{"compound": "delta′-Ti2N", "system": "+1% biaxial strain in the (001) plane", "method": "MN15-L", "density of states within about 0.2 eV of the Fermi level [states/eV per atom]": 0.387}
{"compound": "orthorhombic CaLaPtCu", "space_group": "No. 38", "method": "PBEsol", "density of states within about 0.2 eV of the Fermi level [states/eV per atom]": 0.695, "mean Fermi velocity [10⁵ m/s]": 3.779, "shear modulus (Hill average) [GPa]": 24.59, "Young's modulus (Hill average) [GPa]": 65.31, "Poisson's ratio (Hill average)": 0.328, "longitudinal speed of sound in a polycrystal [km/s]": 3.519}
{"compound": "orthorhombic PdNi3Si4", "space_group": "No. 38", "system": "-2% biaxial strain in the (100) plane", "method": "vdW-DF-cx", "density of states within about 0.2 eV of the Fermi level [states/eV per atom]": 0.270}
{"compound": "orthorhombic ZnAlInO4", "space_group": "No. 74", "method": "r2SCAN", "highest zone-centre vibration of the computed cell [cm⁻¹]": 670.0, "energy of mixing from ZnAl2O4 and ZnIn2O4 in the Fd-3m structure [meV/atom]": 71.15}
{"compound": "tetragonal W3GeSi2", "space_group": "No. 123", "method": "HSE06", "theoretical band gap [eV]": 0.00}
{"compound": "tetragonal SmIr2Sn2", "space_group": "No. 139", "method": "MACE-MPA-0 (machine-learned potential)", "volume [Å³/atom]": 21.6}
{"compound": "rhombohedral Ca2Pt3Sn", "space_group": "No. 166", "method": "vdW-DF3-opt1", "density of states within about 0.2 eV of the Fermi level [states/eV per atom]": 0.467}
{"compound": "tetragonal LiCuGa2Se4", "space_group": "No. 121", "system": "+0.5% uniaxial strain along [100]", "method": "PET-OMAD-S (machine-learned potential)", "lowest optical phonon at the zone centre (negative if imaginary) [cm⁻¹]": 69.98}